[r2SCAN+rVV10 with HSE06 band edges] HfC(100) on Si3Ge(112) [diamond structure (110)] (remark: this method failed a lab check: a barrier's change between two metals on one substrate): Φ_Bn = 0.00309 eV, Φ_Bp = 0.822 eV
[r2SCAN+rVV10 with HSE06 band edges] Al(111) on CaWO4(101) (remark: this method failed a lab check: a barrier's change between two metals on one substrate): Φ_Bn = 0.978 eV, Φ_Bp = 4.60 eV
[r2SCAN with HSE06 band edges] InGaAs2(001) contacted by C49-TiSi2 (remark: this method failed a lab check: a barrier's change between two contacts on one III–V crystal; this method failed a lab check: a barrier's change between two nitrides or other such compounds on Si or Ge): Φ_Bn = -0.113 eV, Φ_Bp = 0.632 eV
[r2SCAN with HSE06 band edges] InAlP2(001) contacted by NiGe (remark: this method failed a lab check: a barrier's change between two contacts on one III–V crystal; this method failed a lab check: a barrier's change between two nitrides or other such compounds on Si or Ge): Φ_Bn = 1.13 eV, Φ_Bp = 1.10 eV